DFT results

According to rev-vdW-DF2, trigonal MgY<sub>2</sub>CBr<sub>4</sub> in P-3m1, trigonal has a cell volume per atom of 25 A^3/atom.
According to DFT-r2SCAN, Sr3CdZn5O9 in Cc has a cell volume per atom of 15 A^3/atom.